- the reaction Ru(Me-amd)* → Ru* + Me-amd* on Ru(10-11), Me-amd: N,N'-dimethylacetamidinate: harmonic transition-state theory on RPBE//rev-vdW-DF2 log10 of the forward rate coefficient in s⁻¹ at 200 °C 13.0, log10 of the forward rate coefficient in s⁻¹ at 300 °C 13.1, log10 of the forward rate coefficient in s⁻¹ at 400 °C 13.1, log10 of the reverse reaction rate per site in s⁻¹ at unit coverages and 300 °C 8.9
- the reaction MoO(C2H5)F3* + H* → MoOF3* + C2H6* on Mo(110): harmonic transition-state theory on r2SCAN+rVV10//rev-vdW-DF2 (remark: the same calculation in rev-vdW-DF2 missed its lab check on barriers) log10 of the forward reaction rate per site in s⁻¹ at unit coverages and 200 °C 0.6, log10 of the forward reaction rate per site in s⁻¹ at unit coverages and 300 °C 2.9, log10 of the forward reaction rate per site in s⁻¹ at unit coverages and 400 °C 4.5, log10 of the reverse reaction rate per site in s⁻¹ at unit coverages and 300 °C 3.9